{"compound": "Cr5UP3", "space_group": "#11", "system": "(100) facet, Cr-terminated, with P and Cr beneath", "method": "r2SCAN meta-GGA", "tensile surface stress averaged over directions [N/m]": 1.0}
{"compound": "tungstenite (tungsten disulfide)", "space_group": "#194", "system": "Cl–Re complex (ClS–ReW)", "method": "HSE06 hybrid DFT", "transition level above valence band (+1/0) [eV]": 0.51, "transition level below conduction band (+1/0) [eV]": 1.00}